Calculated properties

formula & theory & remark & electron barrier [eV] & hole barrier [eV] \\
\hline
cubic TmAu(110) on a monoclinic As₂Se₃(010) substrate & r2SCAN+rVV10 with HSE06 band edges & this method failed a lab check: a barrier's change between two metals on one substrate; 4f levels left out & 1.16 & 0.807 \\